Computed values

Ni3Te2(010) surface (P21/m, No. 11), 7.5 Å thick film; DFT-r2SCAN (remark: doubtful: it includes the strain energy of another functional's geometry); surface energy: 0.88 J m-2
AuCu3-type YSn3(111) surface (Pm-3m, No. 221), 13.4 Å thick film; PET-OMAD-S (machine-learned potential); surface energy: 0.48 J m-2
bcc In(001) surface, 11.2 Å thick film; DFT-PBE (remark: doubtful: it includes the strain energy of another functional's geometry); surface energy: 0.40 J m-2; vs measured: In (I4/mmm): mean surface energy 0.63 J/m² (generally measured just below melting point)
Li3Al2(0001) surface (R-3m, No. 166), 18.8 Å thick film; DFT (LDA) (remark: doubtful: it includes the strain energy of another functional's geometry); surface energy: 2.08 J m-2
InAlPSb (R3m), (11-20) surface, 10.5 Å film; RPBE (remark: doubtful: it includes the strain energy of another functional's geometry); surface energy: 0.18 J m-2
ordered Mg0.5Cd0.5S(11-20) surface (R3m, No. 160), 6.1 Å thick film; DFT-PBEsol; surface energy: 0.56 J m-2
NbW2SiGe5(010) surface (Cm, No. 8), 9.3 Å thick film; DFT (LDA) (remark: doubtful: it includes the strain energy of another functional's geometry); surface energy: 2.11 J m-2
Heusler MnNi2Ge (Fm-3m), (110) surface, 4.1 Å film; DFT (LDA) (remark: doubtful: it includes the strain energy of another functional's geometry); surface energy: 1.81 J m-2
orthorhombic PbCl2(010) surface, 6.7 Å thick film; DFT-PBEsol; surface energy: 0.18 J m-2
WMo (C2/m), (100) surface, 13.3 Å film; PET-MAD-S 1.6 (machine-learned potential); surface energy: 3.25 J m-2
bcc Mo(110) surface, 11.1 Å thick film; WC (remark: doubtful: it includes the strain energy of another functional's geometry); surface energy: 3.18 J m-2; vs measured: Mo (bcc, Im-3m): mean surface energy 2.2 J/m²
BiS2(001) surface (C2/m, No. 12), 22.0 Å thick film; DFT-PBEsol; surface energy: 0.21 J m-2
h-WO3(11-20) surface (P6/mmm, No. 191), 8.7 Å thick film; DFT-PBEsol (remark: doubtful: it includes the strain energy of another functional's geometry); surface energy: 1.33 J m-2
GaAl2P3(100) surface (I-4m2, No. 119), 5.8 Å thick film; DFT (LDA) (remark: doubtful: it includes the strain energy of another functional's geometry); surface energy: 1.10 J m-2
FeCoB(110) surface (Fmmm, No. 69), 5.4 Å thick film; PET-OMat-S (machine-learned potential); surface energy: 2.67 J m-2
Na2CdSnS4(001) surface (I-42m, No. 121), 6.6 Å thick film; DFT-PBE (remark: doubtful: it includes the strain energy of another functional's geometry); surface energy: 0.55 J m-2
CaAgZn(001) surface (C2/m, No. 12), 10.6 Å thick film; optB88-vdW (remark: doubtful: it includes the strain energy of another functional's geometry); surface energy: 0.93 J m-2
rhombohedral In2O3(0001) surface, 7.4 Å thick film; DFT-PBEsol (remark: doubtful: it includes the strain energy of another functional's geometry); surface energy: 1.03 J m-2
In2Si2O7(110) surface (C2/m, No. 12), 5.1 Å thick film; DFT (LDA); surface energy: 1.18 J m-2
ordered Cd0.5Zn0.5Se0.5Te0.5(11-20) surface (R3m, No. 160), 4.4 Å thick film; SevenNet-0+D3(BJ) (machine-learned potential); surface energy: 0.36 J m-2
BeCdZnSe3(11-20) surface (P3m1, No. 156), 4.0 Å thick film; PET-OMAD-S+D3(BJ) (machine-learned potential); surface energy: 0.50 J m-2
LiBi2 (Cmcm), (010) surface, 22.9 Å film; rVV10 (remark: doubtful: it includes the strain energy of another functional's geometry); surface energy: 0.42 J m-2
CdZnSe2 (R3m), (11-20) surface, 8.4 Å film; rSCAN (remark: doubtful: it includes the strain energy of another functional's geometry); surface energy: 0.33 J m-2
Sc2O3 (P-3m1), (0001) surface, 11.1 Å film; PET-MAD-S 1.6+D3(BJ) (machine-learned potential); surface energy: 0.91 J m-2